DFT results

DFT (r2SCAN) run on orthorhombic Ca₃Ga₉In₂ in Immm, #71 finished: average partial charge on calcium by Bader partitioning = 1.37 e, average partial charge on indium by Bader partitioning = -0.14 e, average partial charge on gallium by Bader partitioning = -0.42 e
r2SCAN+U run on monoclinic Cs₂Cu₂O₁₉Si₈ in P2₁/m, #11 finished: average partial charge on cesium by Bader partitioning = 0.91 e, average partial charge on copper by Bader partitioning = 1.25 e, average partial charge on silicon by Bader partitioning = 3.34 e, average partial charge on oxygen by Bader partitioning = -1.64 e
r2SCAN+U+rVV10 run on orthorhombic Cl₄CoCs₂ in Pnma, #62 finished: average partial charge on cesium by Bader partitioning = 0.88 e, average partial charge on cobalt by Bader partitioning = 1.19 e, average partial charge on chlorine by Bader partitioning = -0.74 e
r2SCAN+U run on monoclinic NaO₈P₂Pu in C2/m, #12 finished: average partial charge on sodium by Bader partitioning = 0.92 e, average partial charge on plutonium by Bader partitioning = 2.79 e, average partial charge on phosphorus by Bader partitioning = 3.86 e, average partial charge on oxygen by Bader partitioning = -1.43 e